formula & case & method & remark & result \\
\hline
O-vacancy defect near the SiO$_{2}$/Si$_{0.75}$Ge$_{0.25}$(001) interface, Si$_{0.75}$Ge$_{0.25}$ strain-free & 3.1 Å into the amorphous SiO2 from interface 1, at a site bonded to 2 Si & r²SCAN & one site in one model; one charge is only metastable; the same calculation in HSE06 missed its lab check & (+1/0) charge transition level above the VBM of Si$_{0.75}$Ge$_{0.25}$ -2.61 eV \\
S on Si's site with added H near the interface of pseudomorphic Si0.75Ge0.25 on Si(001) & 3.4 Å into the Si from interface 1 & TASK & one site in one model; the same calculation in HSE06 missed its lab check & (+1/0) charge transition level above the VBM of Si$_{0.75}$Ge$_{0.25}$ 0.65 eV \\
a Ge vacancy near the interface of HfO2/SiO2 on Si0.75Ge0.25(001) strained to Si & 7.3 Å into the Si0.75Ge0.25 from interface 4, the lower (001) face of Si0.75Ge0.25 against SiO2, at a site bonded to 1 Ge + 3 Si & HSE & one site in one model; one charge is only metastable; a nearby site is lower; a lower state of another sort isn't counted; the defect moves or rebonds away from this site; not converged with the cell's size; this method missed its lab check & (+1/0) charge transition level above the VBM of Si$_{0.75}$Ge$_{0.25}$ -0.04 eV; trap level (+1/0) below E$_{C}$ of Si$_{0.75}$Ge$_{0.25}$ 0.95 eV; thermodynamic charge-state transition energy (+1/0) measured from the valence band top of amorphous HfO$_{2}$ 3.44 eV; conduction band minimum of amorphous HfO$_{2}$ minus the (+1/0) charge transition level 2.12 eV; thermodynamic charge-state transition energy (+1/0) measured from the valence band top of amorphous SiO$_{2}$ 4.01 eV; conduction band minimum of amorphous SiO$_{2}$ minus the (+1/0) charge transition level 3.47 eV \\